DFT results

We ran r²SCAN+U on ZrVO4 [P21/c, no. 14] and found that its ratio of bulk to shear moduli (K/G) is 2.11, its speed of sound (longitudinal) is 8.52 km s⁻¹, its transverse elastic wave velocity vt is 4.59 km s⁻¹, its average acoustic velocity is 5.12 km s⁻¹, its Debye temperature is 680 K and its minimal lattice thermal conductivity (k_min) is 2.0 W/m·K.
When SrCuScTe2Se [Cmcm] is calculated with r²SCAN+rVV10, the ratio of bulk to shear moduli (K/G) is 1.65, the speed of sound (longitudinal) is 4.09 km s⁻¹, the transverse elastic wave velocity vt is 2.37 km s⁻¹, the average acoustic velocity is 2.63 km s⁻¹, the Debye temperature is 266 K and the minimal lattice thermal conductivity (k_min) is 0.57 W/m·K.
We ran r2SCAN meta-GGA on MnFeCoSb [F-43m, no. 216] (remark: metallic, and in good metals electrons carry most of the heat) and found that its ratio of bulk to shear moduli (K/G) is 1.91, its speed of sound (longitudinal) is 5.82 km s⁻¹, its transverse elastic wave velocity vt is 3.23 km s⁻¹, its average acoustic velocity is 3.60 km s⁻¹, its Debye temperature is 455 K and its minimal lattice thermal conductivity (k_min) is 1.2 W/m·K.
When Mo2SeS3 [P3m1] is calculated with r²SCAN+rVV10, the ratio of bulk to shear moduli (K/G) is 1.46, the speed of sound (longitudinal) is 4.45 km s⁻¹, the transverse elastic wave velocity vt is 2.66 km s⁻¹, the average acoustic velocity is 2.95 km s⁻¹, the Debye temperature is 331 K and the minimal lattice thermal conductivity (k_min) is 0.77 W/m·K.
We ran r2SCAN meta-GGA on Mg3Pd2CuIn3 [P-62m, no. 189] (remark: metallic, and in good metals electrons carry most of the heat) and found that its ratio of bulk to shear moduli (K/G) is 2.39, its speed of sound (longitudinal) is 4.30 km s⁻¹, its transverse elastic wave velocity vt is 2.23 km s⁻¹, its average acoustic velocity is 2.49 km s⁻¹, its Debye temperature is 282 K and its minimal lattice thermal conductivity (k_min) is 0.70 W/m·K.
When Sc6TiS8 [Fm-3m, no. 225] is calculated with r2SCAN meta-GGA (remark: metallic, and in good metals electrons carry most of the heat), the ratio of bulk to shear moduli (K/G) is 1.62, the speed of sound (longitudinal) is 7.12 km s⁻¹, the transverse elastic wave velocity vt is 4.14 km s⁻¹, the average acoustic velocity is 4.60 km s⁻¹, the Debye temperature is 518 K and the minimal lattice thermal conductivity (k_min) is 1.2 W/m·K.
When Sr3Ga4Si2 [C2/m, no. 12] is calculated with r2SCAN meta-GGA (remark: metallic, and in good metals electrons carry most of the heat), the ratio of bulk to shear moduli (K/G) is 1.20, the speed of sound (longitudinal) is 5.07 km s⁻¹, the transverse elastic wave velocity vt is 3.18 km s⁻¹, the average acoustic velocity is 3.51 km s⁻¹, the Debye temperature is 359 K and the minimal lattice thermal conductivity (k_min) is 0.75 W/m·K.
We ran r2SCAN meta-GGA on La2RhPtGe4 [Amm2, no. 38] (remark: metallic, and in good metals electrons carry most of the heat) and found that its ratio of bulk to shear moduli (K/G) is 2.42, its speed of sound (longitudinal) is 4.39 km s⁻¹, its transverse elastic wave velocity vt is 2.27 km s⁻¹, its average acoustic velocity is 2.54 km s⁻¹, its Debye temperature is 275 K and its minimal lattice thermal conductivity (k_min) is 0.65 W/m·K.